Computed values

cubic Laves phase ScNi2(100)/anti-K2NiF4-type Ca4P2O(001) interface; r²SCAN+rVV10 with HSE06 band edges (remark: this method failed a lab check: a barrier's change between two metals on one substrate); electron barrier 0.65 eV; hole barrier 1.39 eV
VTe2/single-layer PdS2 junction; r²SCAN+rVV10 with HSE06 band edges (remark: this method failed a lab check: a barrier's change between two contacts, against spectra); electron barrier 0.89 eV; hole barrier 1.347 eV